{"compound": "pristine Ru(0001)", "system": "surface Ru atom (bonded to 9 Ru, and to Si of the adsorbate; level with the adsorbate-free surface's top heavy atom) beside the adsorbed product of the step SiCl4 → SiCl3* + Cl*, surface coverage 0.99 nm⁻²", "method": "r2SCAN+rVV10", "remark": "the product may have lower forms", "shortest Ru–Ru bond length [Å]": 2.60, "length of the longest ruthenium–ruthenium bond [Å]": 2.74, "bond length between surface Ru and adsorbate Si [Å]": 2.28}
{"compound": "bare Co(0001)", "system": "surface Co atom (bonded to 9 Co, and to O of the adsorbate; 0.1 Å above the adsorbate-free surface's top heavy atom; one of 2 alike) beside the adsorbed product of the step OMe* → O* + CH3* (earlier: OMe is adsorbed alone), coverage 1.19 per nm²", "method": "r2SCAN ΔSCF on r2SCAN+rVV10 geometries", "remark": "the product may have lower forms; about the mean of a spin-split line", "Co 2p3/2 core-level shift with respect to the substrate line [eV]": 0.08, "initial-state term of ΔEB(Co 2p3/2) relative to the substrate line [eV]": 0.08, "final-state contribution to the Co 2p3/2 core-level shift relative to the substrate peak [eV]": 0.00}
{"compound": "beta-Ga₂O₃", "space_group": "C2/m, #12", "system": "Os on the Ga site (Os_Ga), charge +2, spin 3/2, on the Ga site with 6 O at a mean 2.00 Å, about Cs symmetry, nucleus: Ga with 4 O at 1.81 to 1.93 Å, 3.47 Å from the atom with the most spin, mean of 2 alike", "method": "hybrid DFT (HSE06)", "⁶⁹Ga quadrupole coupling constant [MHz]": 29.6, "η": 0.17, "net unpaired spin inside the atomic Voronoi polyhedron [electrons]": 0.004, "atomic s spin population ρs (PAW sphere) [electrons]": 0.001, "net p-electron spin within the atom's projector augmented-wave sphere [electrons]": 0.002, "d-projected spin magnetization within the atom's PAW sphere [electrons]": 0.001}
{"compound": "P21/c-Hf₀.₅Zr₀.₅O₂", "system": "on a (011) polar-phase template at +1% epitaxial strain, in its own energetically favored orientation, one Hf₁₆Zr₁₆O₆₄ quasirandom configuration", "method": "DFT (r2SCAN)", "remark": "not checked against measurements", "total energy difference with respect to the Pca2_1 ferroelectric film [meV per formula unit]": 59.6}
{"compound": "gaseous W(tBu)F5", "system": "name: (tert-butyl)pentafluorotungsten", "method": "G0W0@ωB97X-D3(BJ)//ωB97X-D3(BJ)", "remark": "not checked against measurements", "negative of the energy of occupied level 19 relative to vacuum, counted from the highest, degenerate levels grouped [eV]": 26.0, "negative of the energy of occupied level 20 relative to vacuum, counted from the highest, degenerate levels grouped [eV]": 36.2, "negative of the energy of occupied level 21 relative to vacuum, counted from the highest, degenerate levels grouped [eV]": 37.1}
{"compound": "Mg_6 cluster on the clean TaC(100) surface", "system": "unreacted with the surface", "method": "DFT (PBEsol)", "remark": "the same calculation in r2SCAN+rVV10 missed its lab check; a larger cell may hold a lower, longer shape", "relative energy of the upright or heaped isomer with respect to the flat-lying isomer [eV]": 1.28}
{"compound": "Ni₂Al₃", "space_group": "P3̄m1, #164", "system": "Os on the Ni site (Os_Ni), chemical potentials bounded by the elemental phases or spontaneous vacancy formation, competing compounds not considered", "method": "PBEsol on r2SCAN geometries", "remark": "not checked against measurements", "Os impurity formation energy in the Ni-rich limit, referenced to bulk Os [eV]": 1.18, "Os impurity formation energy in the Al-rich limit, referenced to bulk Os [eV]": -0.38}
{"compound": "amorphous In-Ga-Zn-O (In:Ga:Zn = 4:1:1)", "system": "O atom (bonded to 1 In and 2 Zn; 3.40 Å from the defect) at an O vacancy (charge 0; the missing O was bonded to 2 In and 1 Ga; nearest metals In at 1.3 Å, In at 1.9 Å, Ga at 2.6 Å, Zn at 3.1 Å and In at 3.9 Å)", "method": "LAK on r2SCAN geometries", "remark": "such values missed their lab check; a learned potential made the glass", "electric quadrupole coupling constant C_Q of the O-17 nucleus [MHz]": 5.00}